{"formula": "tetragonal intermetallic Al₃Hf", "sg": "I4/mmm", "case": "point defect V_Al, Al on 2b sites, Al3Ti prototype (D0_22)", "xc": "RPBE + dilute-defect thermodynamics", "remark": "not checked against measurements", "effective formation energy at low temperature (stoichiometric crystal) [eV]": 1.91}
{"formula": "Al2La", "sg": "Fd-3m", "case": "La on Al's site", "xc": "PBEsol + dilute-defect thermodynamics", "remark": "not checked against measurements", "effective formation energy at low temperature (stoichiometric crystal) [eV]": 2.07}
{"formula": "tetragonal intermetallic Re₂Al", "sg": "I4/mmm", "case": "point defect Alᵢ", "xc": "PBEsol + dilute-defect thermodynamics", "remark": "not checked against measurements; a host atom left its site as it relaxed", "effective formation energy at low temperature (stoichiometric crystal) [eV]": 7.46}
{"formula": "cubic NiSi₂ (nickel silicide)", "sg": "Fm-3m", "case": "point defect Niᵢ", "xc": "RPBE + dilute-defect thermodynamics", "remark": "not checked against measurements; the real crystal may never be dilute in its defects", "effective formation energy at low temperature (stoichiometric crystal) [eV]": 2.22}
{"formula": "orthorhombic ZrSi₂ (zirconium silicide)", "sg": "Cmcm", "case": "point defect Zrᵢ", "xc": "PBEsol + dilute-defect thermodynamics", "remark": "not checked against measurements; a host atom left its site as it relaxed", "effective formation energy at low temperature (stoichiometric crystal) [eV]": 6.32}
{"formula": "orthorhombic LuSi (lutetium silicide)", "sg": "Cmcm", "case": "point defect V_Lu", "xc": "PBEsol + dilute-defect thermodynamics", "remark": "not checked against measurements", "effective formation energy at low temperature (stoichiometric crystal) [eV]": 2.26}
{"formula": "tetragonal intermetallic Al₃Ta", "sg": "I4/mmm", "case": "point defect V_Al, Al sublattice 4d, Strukturbericht D0_22", "xc": "RPBE + dilute-defect thermodynamics", "remark": "not checked against measurements", "effective formation energy at low temperature (stoichiometric crystal) [eV]": 1.73}
{"formula": "PtSi", "sg": "Pnma", "case": "interstitial Pt", "xc": "RPBE + dilute-defect thermodynamics", "remark": "not checked against measurements; the crystal distorts easily, so it may depend on the cell; may depend on the cell's size", "effective formation energy at low temperature (stoichiometric crystal) [eV]": 2.67}
{"formula": "Ni2Si", "sg": "Pnma", "case": "Ni vacancy, the 4c Ni site whose nearest neighbor is Si at 2.29 Å", "xc": "r2SCAN + dilute-defect thermodynamics", "remark": "not checked against measurements", "effective formation energy at low temperature (stoichiometric crystal) [eV]": 0.89}
{"formula": "cubic Ni₃Si (nickel silicide)", "sg": "Pm-3m", "case": "point defect V_Ni", "xc": "RPBE + dilute-defect thermodynamics", "remark": "not checked against measurements", "effective formation energy at low temperature (stoichiometric crystal) [eV]": 1.34}
{"formula": "AuAl", "sg": "P21/m", "case": "Au on Al's site, the 2e Al site whose nearest neighbor is Au at 2.59 Å, cell with β = 92°", "xc": "PBEsol + dilute-defect thermodynamics", "remark": "not checked against measurements", "effective formation energy at low temperature (stoichiometric crystal) [eV]": 0.96}
{"formula": "tetragonal Mo₅Si₃ (molybdenum silicide)", "sg": "I4/mcm", "case": "point defect Si_Mo, 4b sublattice of Mo", "xc": "RPBE + dilute-defect thermodynamics", "remark": "not checked against measurements", "effective formation energy at low temperature (stoichiometric crystal) [eV]": 1.56}